{"formula": "CsCoCrO₄", "sg": "Pmmn", "xc": "PBE+U", "maximum local spin moment [μ_B]": 2.130}
{"formula": "CaFeOTe", "sg": "Cmcm", "xc": "GAM", "maximum local spin moment [μ_B]": 3.374}
{"formula": "Fe", "sg": "Fm3̄m", "case": "uniaxial strain ∥ [111]: +1.5%", "xc": "PBEsol", "remark": "doubtful", "maximum local spin moment [μ_B]": 0.439, "E_strain [meV atom⁻¹]": 3.899, "expt.": "unstrained Fe (fcc, Fm-3m): ordered moment 0.7 μB (for Fe, metastable fcc phase)"}
{"formula": "RbErS₂", "sg": "R3̄m", "xc": "r2SCAN0", "maximum local spin moment [μ_B]": 2.956}